DFT results

compound & symmetry & method & bulk modulus [GPa] \\
\hline
Rh$_4$Nb$_4$SbP$_3$ & P$\bar{4}$3m & MACE-MPA-0 (machine-learned potential) & 176 \\
HgAg$_2$GeS$_4$ & I$\bar{4}$2m & DFT-LDA & 72 \\
Ti6ZnSn & Pm-3 & HSE06 hybrid DFT & 122 \\
V2Al3Zn3 & C222 & DFT (PBEsol) & 120 \\
SnAlPt & F$\bar{4}$3m & DFT (PBEsol) & 126 \\
BaSrCuAg & F-43m & HISS & 24 \\
PtTa & Pmma & HSE06 hybrid DFT & 268 \\
ScPt2Si2 & C2/m & DFT (PBEsol) & 171 \\
Mn2Pb & P63/mmc & DFT (PBEsol) & 90 \\
ScTiV2P2 & I4mm & DFT (PBEsol) & 169 \\
CsGeSb & P3m1 & DFT (PBEsol) & 28 \\
CaBaLi$_2$Sb$_2$ & P$\bar{3}$m1 & optB88-vdW & 36 \\
ZnCa$_3$O$_4$ & Pm$\bar{3}$m & DFT (PBEsol) & 125 \\
Pd$_8$NbTi$_3$ & C2/m & DFT (PBEsol) & 153 \\
CaRa$_3$O$_4$ & Cmmm & HISS+SOC & 77 \\
Al$_3$NiPtIr & P4mm & MACE-MPA-0 (machine-learned potential) & 207 \\
Sn$_2$Pb$_3$SeTe$_4$ & R3m & PET-OMAD-S (machine-learned potential) & 42 \\
K2InI5 & C2 & DFT (PBEsol) & 7 \\
Si2GeP4 & Imma & HSE06 hybrid DFT & 108 \\
NbV2Mo & F-43m & PET-OMAD-S (machine-learned potential) & 179 \\
AuInTe2 & P1 & SevenNet-0+D3(BJ) (machine-learned potential) & 33 \\
ScCa$_2$O$_3$ & Immm & HSE06 hybrid DFT & 136 \\
ScIn2Al & I-4m2 & HSE06 hybrid DFT & 71 \\
PtRu$_3$Gd$_2$ & R$\bar{3}$m & SevenNet-0 (machine-learned potential) & 171 \\